Computed values

Ti2MoIr (P4/mmm) | DFT-r2SCAN | titanium 3d density of states at the Fermi energy per eV per titanium atom 0.41 | molybdenum 4d density of states at the Fermi energy per eV per molybdenum atom 1.02 | iridium 5d density of states at the Fermi energy per eV per iridium atom 0.27
Al16 Co3 Zr4 (P4/mmm) | DFT-r2SCAN | zirconium 4d density of states at the Fermi energy per eV per zirconium atom 0.77 | cobalt 3d density of states at the Fermi energy per eV per cobalt atom 0.60 | aluminum 3p density of states at the Fermi energy per eV per aluminum atom 0.13
Mg1 Ru2 Y2 (C2/c) | DFT-r2SCAN | yttrium 4d density of states at the Fermi energy per eV per yttrium atom 0.50 | ruthenium 4d density of states at the Fermi energy per eV per ruthenium atom 0.82
Hf6RhAl2 (P-62m) | DFT-r2SCAN | hafnium 5d density of states at the Fermi energy per eV per hafnium atom 0.99 | rhodium 4d density of states at the Fermi energy per eV per rhodium atom 0.35 | aluminum 3p density of states at the Fermi energy per eV per aluminum atom 0.27